| Compound | Symmetry | System | Functional | Result | lab value |
|---|---|---|---|---|---|
| alpha-bismuth triborate | - | - | G0W0 from r2SCAN, before the exciton | theoretical G0W0 band gap without excitonic effects 6.38 eV | - |
| Au4Al | P4/mcc | ISPIN = 1 | r²SCAN | ρ_calc 15.14 g/cm³; atomisation energy per atom 3.60 eV atom⁻¹; DOS at the Fermi level 0.22 per eV per atom | Au4Al (cubic, P4132): density = 16.2 g/cm³ |